First-principles data

Formula	Space group	Theory	Result
AuTa₂S₄	Imm2	DFT-r2SCAN	unscreened Drude plasma frequency ħω_p 2.50 eV; smallest eigenvalue of the unscreened plasma frequency tensor 2.02 eV; energy of the lowest plasmon mode 0.86 eV; onset of interband transitions 1.62 eV; extent of the optically clear region above the plasmon energy 0.76 eV; solar absorptance of an opaque sample 71 %
ZnMoF₅	C2/c	DFT-HSE06	largest absolute integrated magnetization in any Mo atomic sphere 1.73 μB
Sc₅HfAl₆	Immm	DFT-r2SCAN	width of the photon-energy range with hyperbolic dispersion 0.00 eV; mean imaginary part of the interband dielectric function from 800 to 2500 nm 24
PbFe(BO3)2	R-3	r²SCAN+U	K/G 2.07; longitudinal wave velocity 6.15 km/s; shear-wave speed c_s 3.33 km/s; average speed of sound 3.72 km/s; T_D 501 K; κ_L,min 1.5 W/(m K)
CaZnSi₃O₈	P1̄	DFT-r2SCAN	Zn 3d orbital occupancy per atom 9.9; occupied Zn 3d band center relative to the valence band maximum -3.70 eV; Si 3p orbital occupancy per atom 0.9; occupied Si 3p band center relative to the valence band maximum -4.72 eV; O 2p orbital occupancy per atom 5.2; occupied O 2p band center relative to the valence band maximum -2.85 eV
YIrGa₅	P4/mmm	DFT-r2SCAN	Ga 4p orbital occupancy per atom 2.0; gallium 4p band centre (filled states only, Fermi level at zero) -3.81 eV
PuZnPN	R3̄m	DFT-r2SCAN	Pu 6d orbital occupancy per atom 1.9; plutonium 6d band centre (filled states only, Fermi level at zero) -3.56 eV; Pu 5f orbital occupancy per atom 5.0; plutonium 5f band centre (filled states only, Fermi level at zero) -1.20 eV; Zn 3d orbital occupancy per atom 10; zinc 3d band centre (filled states only, Fermi level at zero) -7.39 eV
FrMgFeF₆	Imma	r²SCAN+U	⟨V_Bader⟩(Fr) 40.5 Å³; ⟨V_Bader⟩(Mg) 4.4 Å³; ⟨V_Bader⟩(Fe) 7.1 Å³; ⟨V_Bader⟩(F) 14.7 Å³